Simulation summary

optB88-vdW//rev-vdW-DF2 run on reaction Ir(MeCp)(cod)* → Ir(cyclo[C(CH2)CHCHCHCH])(cod)* + H* on Ir(111) precovered with 5.6 NH per nm², 1.61 nm² cell, cod: 1,5-cyclooctadiene (remark: the same calculation in rev-vdW-DF2 missed its lab check on clean surfaces' barriers; the layer has a lower arrangement that the search missed; the barrier may be too high, as the path starts above the reactants' lowest state; the search may have missed a lower arrangement of the layer; any barrier to entering the layer is left out) finished: energy of the transition state relative to the gas-phase reactant = 0.09 eV
LAK ΔSCF on r2SCAN geometries run on a-In–Ga–Zn–O with cation ratio In:Ga:Zn = 4:2:3, metal with a share of the trapped electrons at an O vacancy holding one H (charge -1; with two electrons trapped on metals) (remark: not checked against measurements; a learned potential made the glass; without the cell's charged background, about 0.2 eV higher per unit of positive charge; most sites may ionize in a larger cell; most sites are probably less stable than at charge +1) finished: core-level Zn 2p binding-energy shift (relative to its element's mean in the defect-free film, mean over 5 sites where that is Zn) = -0.13 eV, core-level Zn 2p binding-energy shift (relative to its element's mean in the defect-free film, lowest of 5 sites where that is Zn) = -0.39 eV, core-level Zn 2p binding-energy shift (relative to its element's mean in the defect-free film, highest of 5 sites where that is Zn) = 0.12 eV
r2SCAN+rVV10 on rev-vdW-DF2 geometries run on clean Pd(111), ordered monolayer of the thiol C12H26S (R-SH → RS* + ½ H2, R = dodecyl), molecular coverage 3.81 nm⁻², 1 per periodic cell (remark: not checked against measurements; r2SCAN+rVV10's magnetism here may be an artefact) finished: reaction energy per molecule (from the uncoated surface and the gas, negative if favourable) = -2.82 eV, work function of the uncoated surface = 5.35 eV
r2SCAN on r2SCAN+rVV10 geometries run on (110) surface of molybdenum with a 2×1 superstructure of oxygen in threefold hollows at half-monolayer coverage, Si atom (bonded to 4 O) of intact adsorbed Si(OEt)4, adsorbed at a surface density of 0.89 × 10¹⁴ per cm² (remark: at best metastable, as a reacted form is lower) finished: Bader charge of Si (ground state) = 3.19 e, Bader charge of Si (with the core hole, counting its charge) = 3.37 e, adsorbate's gain of Bader electrons with the core hole (which overstates the charge transfer) = 0.32
DD-RSH-CAM run on ordered Mg0.75Cd0.25Te (space group P-43m), Nb on the Mg site (Nb_Mg), ordered alloy finished: distance from the Nb atom to its nearest neighbour, Te (charge -1) = 2.82 Å, displacement of the Nb atom from the lattice site (charge -1) = 0.47 Å, distance from the Nb atom to its nearest neighbour, Cd (charge -2) = 2.85 Å, displacement of the Nb atom from the lattice site (charge -2) = 0.41 Å
rev-vdW-DF2 run on clean Ag(111), ordered monolayer of the thiol C11H22S (R-SH → RS* + ½ H2, R = undec-10-enyl), molecular coverage 3.97 nm⁻², 2 per periodic cell (remark: without the metal adatoms that real thiolates bind) finished: number of gauche bonds in the tails = 0 per cell, mean number of bonds to the surface = 2.5 per molecule, mean bond length from the molecule's S to the surface's Ag = 2.59 Å
rev-vdW-DF2 run on OH-terminated amorphous SiO2 (4.1 OH nm⁻²), band of the O-H stretch of OH bonded to Hf (the higher in wavenumber of 2 such; one mode per cell) at the reacting site after the step O-H* + O-Hf(OH)3* → (O)2Hf(OH)2* + H2O (earlier: HfCl4 binds at O-H and loses Cl as HCl, then H2O replaces the grafted group's Cl with OH, releasing HCl (three times)), slab model with a cell area of 1.5 nm² (remark: not checked against measurements; one small patch, and a learned potential made the glass; the product may have lower forms) finished: infrared intensity (per cell, field normal to the surface) = 180 km/mol
G0W0@ωB97X-D3(BJ)//ωB97X-D3(BJ) run on gaseous ZnMe(hmds), name: (bis(trimethylsilyl)amido)(methyl)zinc (remark: not checked against measurements) finished: binding energy of occupied level 20 (counted from the highest, with levels of like energy grouped) = 21.9 eV, binding energy of occupied level 21 (counted from the highest, with levels of like energy grouped) = 22.4 eV, binding energy of occupied level 22 (counted from the highest, with levels of like energy grouped) = 22.8 eV, binding energy of occupied level 23 (counted from the highest, with levels of like energy grouped) = 24.5 eV
RPBE run on normal Si-O bond in the near-interface region of SiO2 on the polar faces of Al0.25Ga0.75N, 1.6 Å into the amorphous SiO2 from interface 1, the metal face, (0001), of Al0.25Ga0.75N against SiO2, total charge 0, reaction: Si-O + HF → Si-F + H-O (remark: one path at one site in one model; may include a change elsewhere in the stack; not checked against measurements) finished: energy of the initial state relative to the neutral site alone and HF in the gas = 0.05 eV, energy of the transition state relative to the neutral site alone and HF in the gas = 1.75 eV, energy of the final state relative to the neutral site alone and HF in the gas = -0.96 eV
rev-vdW-DF2 run on TiBr4(ads) on C54-TiSi2(111) (Si-term., 17.6 H/nm² preadsorbed), periodic surface cell of 1.36 square nanometres (remark: this method missed its lab check on clean surfaces; the surface itself rearranges; an adsorbed state may be short-lived; the layer has a lower arrangement that the search missed; the search may have missed a lower arrangement of the layer; may include a further rebuilding of the surface; it binds differently on the clean surface) finished: change in adsorption energy from the clean surface (positive if weaker) = 0.50 eV
r2SCAN with a full core hole run on InGaZnO4 (amorphous, low density, 4.75 g/cm³), O atom (neighbours Zn at 1.98 Å (which has 4 O), In at 2.10 Å (4 O), Zn at 2.11 Å (4 O), In at 2.17 Å (5 O); 2.49 Å from the defect) at an O vacancy (charge +2; the missing O was bonded to 1 In, 1 Ga and 1 Zn; nearest metals Ga at 2.1 Å, In at 2.5 Å, Zn at 2.5 Å, In at 3.3 Å and Ga at 3.4 Å), spectrum broadened by 1 eV, photon energies calibrated using the experimental ZnO peak (remark: not checked against measurements; a learned potential made the glass) finished: peak cross-section of the O K-edge absorption (1st of 3 peaks) = 1.19 Mb, peak cross-section of the O K-edge absorption (2nd of 3 peaks) = 0.68 Mb, peak cross-section of the O K-edge absorption (3rd of 3 peaks) = 0.47 Mb
CCSD(T)//ωB97X-D3(BJ) run on gas-phase dissociative ionization e⁻ + TePhCl → TeCl + Ph⁺ + 2 e⁻ (remark: not checked against measurements) finished: thermochemical threshold energy at 0 K = 10.96 eV
B2GP-PLYP-D3(BJ)//ωB97X-D3(BJ) run on the gas-phase dissociative electron attachment e⁻ + YCp2Br → YCpBr⁻ + Cp (remark: not checked against measurements) finished: thermochemical threshold energy at 0 K = 3.84 eV
HSE06 ΔSCF on r2SCAN+rVV10 geometries run on pristine AlN (10-10) facet, C atom (in C9H17HfN2; bonded to H, 2 C and Hf; one of 5 alike) of reacted HfCp(NMe2)3 (split into C9H17HfN2 (on Al and N) and C2H6N (on Al)), adsorbed at a surface density of 0.59 × 10¹⁴ per cm² (remark: not checked against measurements; other products may be lower) finished: core-level C 1s binding-energy shift (relative to C bonded to H, 2 C and Hf in gaseous HfCp(NMe2)3) = 0.12 eV
HSE06 on r2SCAN geometries run on a-In–Ga–Zn–O with cation ratio In:Ga:Zn = 5:1:3, O atom (bonded to 2 In and 2 Zn; 2.99 Å from the defect) at an O vacancy with one H 3.0 Å away (charge -1; as H on metal; the missing O was bonded to 1 Ga and 2 Zn; the metals nearest to the vacant site are Ga at 1.6 Å, Zn at 1.7 Å, Zn at 2.0 Å, Zn at 3.0 Å and Zn at 3.2 Å) (remark: such values missed their lab check; a learned potential made the glass; it may ionize in a larger cell; metals trap two of the electrons, and in HSE06 such forms are almost never as stable as charge +1) finished: quadrupole coupling C_Q of ¹⁷O = 1.65 MHz
r2SCAN+rVV10 run on borophosphosilicate glass with three B and two P to 14 Si (modelled as Si28B6P4O75), reaction B-O + H2S → B-SH + H-O of one molecule with one B-O bond, at one 1.35 Å bond picked as typical, with the attacked B bonded to 3 O, and the leaving O to 1 B and 1 Si at an angle of 142° to the bond (remark: the glass is a bond-switching model) finished: zero-point correction to the energy of the molecule beside the bond before it reacts (relative to the free gas and the empty glass) = 0.09 eV, zero-point correction to the transition-state energy (relative to the free gas and the empty glass) = 0.01 eV, zero-point correction to the reaction energy (from the free gas and the empty glass) = 0.15 eV
r2SCAN + transition-state theory run on oxygen vacancy in amorphous Ga–Zn–O (Ga:Zn = 1:5), structure 7, 150 atoms per cell (remark: a learned potential made the glass; not checked against measurements; corrected for the glass's own relaxation) finished: activation energy of the defect's diffusivity (charge +2, 100 to 400 °C) = 1.49 eV, log10 of the diffusivity's Arrhenius prefactor in cm²/s (charge +2, 100 to 400 °C) = -1.2
r2SCAN run on ZrSi2 (space group Cmcm), C49 (axes c < a < b), relaxed uniaxial tension in the [100] direction (remark: past the first instability in r2SCAN) finished: true tensile stress (at 25% tensile strain) = 24.3 GPa
rev-vdW-DF2 run on reaction Cu(hfac)(cod)* + O* → Cu(cod)* + CF3C(O)2CHC(CF3)O* on Cu(111), cod: 1,5-cyclooctadiene, hfac: hexafluoroacetylacetonate (remark: the saddle is only one stage's, and another may be higher; DFT didn't follow the whole path) finished: Cu-O distance in the transition state (breaking bond) = 2.04 Å, C-O distance in the transition state (forming bond) = 1.87 Å, magnitude of the transition state's imaginary frequency (rigid slab) = 262 cm-1, net Bader charge on the adsorbate in the transition state = -1.34 e, zero-point correction to the forward barrier = -0.06 eV
optB88-vdW//rev-vdW-DF2 run on the reaction TiI* → Ti* + I* on Al-terminated Al3Ti(110) precovered with 10.7 C per nm², 1.4 nm² cell (remark: the same calculation in rev-vdW-DF2 missed its lab check on clean surfaces' barriers; the surface itself rearranges; the layer has a lower arrangement that the search missed; may include a further rebuilding of the surface) finished: activation barrier from the adsorbed reactant = 0.23 eV
harmonic transition-state theory on rev-vdW-DF2 run on reaction Ti(cyclo[CCHCHCHCH])(Cp)* → Ti(Cp)* + cyclo[CCHCHCHCH]* on Si/Ti-terminated Ti5Si3(0001) (remark: this method missed its lab check on barriers; the program warned about an electronic state; the path may rise further; only an estimate, as no saddle converged) finished: log10 of the backward rate constant in s⁻¹ (300 °C, per site at unit coverages) = 7.3
G0W0@ωB97X-D3(BJ)//ωB97X-D3(BJ) run on gaseous Zn(vinyl)2, name: divinylzinc (remark: not checked against measurements) finished: binding energy of occupied level 2 (counted from the highest, with levels of like energy grouped) = 10.1 eV, binding energy of occupied level 3 (counted from the highest, with levels of like energy grouped) = 11.3 eV, binding energy of occupied level 4 (counted from the highest, with levels of like energy grouped) = 13.7 eV, binding energy of occupied level 5 (counted from the highest, with levels of like energy grouped) = 13.8 eV, binding energy of occupied level 6 (counted from the highest, with levels of like energy grouped) = 15.2 eV, binding energy of occupied level 7 (counted from the highest, with levels of like energy grouped) = 15.3 eV
LDA run on anion-doped polar o-Hf0.5Zr0.5O2 with 3.12% of the anion sites occupied by N and 1.56% of the O sites vacant as charge compensation, biaxially strained (-2%) (111) film, single Hf16Zr16O61N2 SQS, coherent polarization reversal through the tetragonal structure (remark: the same calculation in r2SCAN+rVV10 missed its lab check; the tetragonal structure is distorted; real films switch at far lower fields) finished: intrinsic coercive field from the path's steepest slope (forward) = 9.2 MV/cm, intrinsic coercive field from the path's steepest slope (backward) = 7.4 MV/cm
r2SCAN run on heavily doped BAs (F-43m) with 1.56% substitution of B by Zn ([Zn] = 5.7×10²⁰ cm⁻³), periodic dopants in the neutral charge state, lattice vectors of the r2SCAN-relaxed undoped host, spin-orbit effects omitted (remark: the same calculation in HSE06 missed its lab check) finished: computed change in the band gap (undoped host with as many holes in jellium) = 0.009 eV, optical effective mass (undoped host with as many holes in jellium) = 0.327 m_e, unscreened plasma energy (undoped host with as many holes in jellium) = 1.55 eV
rev-vdW-DF2//r2SCAN+rVV10 run on (111) SrF2, reaction Sr(OiPr)* + F* → Sr vacancy + SrF(OiPr)(g) at a top Sr atom (originally bonded to 7 F), in-plane supercell area: 1.29 nm2 (remark: not checked against measurements) finished: desorption energy of the etch product = 6.20 eV
harmonic transition-state theory on rev-vdW-DF2 run on the reaction Si2Cl6* → SiCl2SiCl3* + Cl* on Si-terminated CoSi2(111) precovered with 3.4 acac per nm², 1.49 nm² cell, acac: acetylacetonate (remark: this method missed its lab check on clean surfaces' barriers; the layer has a lower arrangement that the search missed; counts from the reactant's rearranged layer; the top may be too high, as its layer is in a higher form than the reactant's; the barrier may be too low, as DFT didn't follow the whole path; may be too fast, as any rise to the separated fragments isn't counted) finished: log10 of the reaction probability per collision from the gas (300 °C, if the layer doesn't block it) = -8.8
r2SCAN+rVV10 run on monolayer WSe2 under 3% of biaxial tension (remark: a thin slab's edges, which may be those of its other face) finished: valence band maximum relative to the vacuum level = -5.46 eV, conduction band minimum relative to the vacuum level = -4.14 eV
r2SCAN on HSE06 geometries run on rock-salt MgO, B-Sc pair (B_Mg–Sc_Mg), charge +1, spin 1/2, about Cs symmetry, nucleus: B with 3 O at 1.53 to 1.54 Å and 3 Mg at 2.53 Å, part of the defect and with the most spin (remark: in a test radical the isotropic part was over 25% off the all-electron value) finished: isotropic ¹¹B hyperfine coupling a = 681 MHz, axial ¹¹B hyperfine coupling b (A∥ = a + 2b) = 38.2 MHz
DD-PBE0 + transition-state theory with r2SCAN prefactors run on H_i in a-Ga-Zn-O (Ga:Zn = 2:1), structure 7, 168 atoms per cell (remark: a learned potential made the glass; the activation energy is too high, to judge by measurements) finished: log10 of the defect's diffusivity in cm²/s (charge +1, at 100 °C) = -15.6, log10 of the defect's diffusivity in cm²/s (charge +1, at 200 °C) = -12.9, log10 of the defect's diffusivity in cm²/s (charge +1, at 300 °C) = -11.2, log10 of the defect's diffusivity in cm²/s (charge +1, at 400 °C) = -9.9
RPBE run on Σ3 (111)[1-10] symmetric tilt CSL boundary in CsCl-type IrAl with Ir substituted by Ta, solute coverage of one atom per 0.62 nm² (remark: not checked against measurements; the fracture surfaces are metastable) finished: Rice-Wang change in the work of separation per solute atom (negative if embrittling) (solute at its most stable site on either fracture surface) = -1.47 eV
r2SCAN+rVV10 run on (01-12) surface of α-AlF3 at its pentacoordinate site, ligand transfer F* + In(CH3)3 → CH3* + InF(CH3)2, which hands CH3 to a top Al atom (originally bonded to 5 F), in-plane supercell area: 1.92 nm2 (remark: not checked against measurements) finished: adsorption energy before reaction (negative if bound) = -1.90 eV, reaction energy (from the separated reactants to the separated products) = 1.51 eV, reaction energy (from the separated reactants to the adsorbed products, before desorption) = -1.43 eV, desorption energy of the gaseous product = 2.94 eV
harmonic transition-state theory on optB88-vdW//rev-vdW-DF2 run on reaction SiH3CH3* → CH3* + SiH3* on Si-terminated IrSi(011) (axes b < a < c) precovered with 5.1 F per nm², periodic surface cell of 1.57 square nanometres (remark: the same calculation in rev-vdW-DF2 missed its lab check on clean surfaces' barriers; it may split as it lands; the barrier may be too high, as the path starts above the reactants' lowest state; the surface itself rearranges; the layer rearranges into a higher form than its reference, and a lower one may exist) finished: log10 of the forward rate constant in s⁻¹ (200 °C) = -19.2, log10 of the forward rate constant in s⁻¹ (300 °C) = -13.7, log10 of the forward rate constant in s⁻¹ (400 °C) = -9.8